{"compound": "Cd2Be2S3Te", "space_group": "P3m1", "method": "DFT-LDA", "formation energy [eV/atom]": -0.61}